First-principles data

At the optB88-vdW//r2SCAN+rVV10 level, tricarbonyl(cycloheptatriene)molybdenum adsorbed on a full inhibitor layer of butanethiol (bound by BuSH → C4H9S* + ½ H2; 5.9 per nm²) on clean Mo(110) (1.54 nm² cell) (remark: not checked against measurements) shows an adsorption energy of the intact molecule, negative when bound of -0.61 eV.

At the optB88-vdW//r2SCAN+rVV10 level, MoCl5 adsorbed on a full inhibitor layer of acetic acid (bound by AcOH + OH* → C2H3O2* + H2O; 6.7 per nm²), less one molecule per cell, on amorphous HfO2 with 6.7 OH per nm² (1.19 nm² cell) (remark: not checked against measurements; includes a rearrangement of the surface; one patch of a glass that a learned potential made) shows an adsorption energy of the intact molecule, negative when bound of -1.48 eV.

According to rev-vdW-DF2//r2SCAN+rVV10, tetrakis(dimethylamido)zirconium adsorbed on a full inhibitor layer of acetylacetone (enol) (bound by Hacac → C5H7O2* + ½ H2; 2.7 per nm²), less one molecule per cell, on clean Cu(111) (1.48 nm² cell) (remark: not checked against measurements; the inhibitors move aside, over an unknown barrier) has an adsorption energy of the intact molecule, negative when bound of -0.57 eV.

According to HSE06-D3(BJ)//r2SCAN+rVV10, HfCl4 adsorbed on a full inhibitor layer of bis(dimethylamino)dimethylsilane (bound by SiMe2(NMe2)2 + H* → SiC4H12N* + C2H7N; 3.1 per nm²) on amorphous Ta2O5 with 4.7 OH/nm² (1.27 nm² cell) (remark: not checked against measurements; one patch of a glass that a learned potential made; the slab has a lower form) has an adsorption energy of the intact molecule, negative when bound of -0.53 eV.

According to r2SCAN+rVV10, bis(cyclopentadienyl)ruthenium adsorbed on Cu2O(100) with 5.6 bridging OH per nm² (a model of copper's native oxide) (1.43 nm² cell) (remark: not checked against measurements) has an adsorption energy of the intact molecule, negative when bound of -0.90 eV.

At the ωB97M-V//r2SCAN+rVV10 level, (cyclopentadienyl)tris(dimethylamido)hafnium adsorbed on a full inhibitor layer of trichloro(propyl)silane (bound by Si(nPr)Cl3 + H* → SiC3H7Cl2* + HCl; 2.6 per nm²) on a-Si3N4 with 4.3 NH2/nm² and 4.3 NH/nm² (1.16 nm² cell) (remark: not checked against measurements; one patch of a glass that a learned potential made; the slab has a lower form) shows an adsorption energy of the intact molecule, negative when bound of -0.95 eV.

At the rev-vdW-DF2//r2SCAN+rVV10 level, MoCl5 adsorbed on a full inhibitor layer of benzotriazole (bound by benzotriazole + OH* → C6H4N3* + H2O; 3.6 per nm²) on amorphous Al2O3 with 7.2 OH/nm² (1.11 nm² cell) (remark: not checked against measurements; includes a rearrangement of the surface; one patch of a glass that a learned potential made; the slab has a lower form) shows an adsorption energy of the intact molecule, negative when bound of -0.53 eV.

According to optB88-vdW//r2SCAN+rVV10, 1,2-ethanedithiol adsorbed on methylated amorphous SiO2 (a model of SiOCH), with 2.8 Si-CH3 and 1.4 OH per nm² (1.45 nm² cell) (remark: not checked against measurements; one patch of a glass that a learned potential made; the slab may have a lower form) has an adsorption energy of the intact molecule, negative when bound of -0.99 eV.

At the r2SCAN+rVV10 level, trichloro(cyclopentadienyl)hafnium adsorbed on a full inhibitor layer of acetylacetone (enol) (bound by Hacac → C5H7O2* + ½ H2; 2.7 per nm²), less one molecule per cell, on clean W(110) (1.48 nm² cell) (remark: not checked against measurements) shows an adsorption energy of the intact molecule, negative when bound of -2.55 eV.

At the rev-vdW-DF2//r2SCAN+rVV10 level, butylphosphonic acid adsorbed on AlN(0001), with NH2 on three in four of the top Al atoms and NH3 on the rest (1.00 nm² cell) (remark: not checked against measurements; the polar slab has an unscreened field) shows an adsorption energy of the intact molecule, negative when bound of -0.94 eV.

According to optB88-vdW//r2SCAN+rVV10, tricarbonyl(trimethylenemethane)ruthenium adsorbed on a full inhibitor layer of acetylacetone (enol) (bound by Hacac + OH* → C5H7O2* + H2O; 2.8 per nm²) on wurtzite CoO(0001) with 5.7 bridging OH per nm² (a model of cobalt's native oxide) (1.40 nm² cell) (remark: not checked against measurements; this method nearly closes the oxide's gap) has an adsorption energy of the intact molecule, negative when bound of -0.75 eV.

According to HSE06-D3(BJ)//r2SCAN+rVV10, bis(ethylcyclopentadienyl)ruthenium adsorbed on amorphous TiO2 with 4.1 OH per nm² (1.46 nm² cell) (remark: not checked against measurements; one patch of a glass that a learned potential made) has an adsorption energy of the intact molecule, negative when bound of -1.48 eV.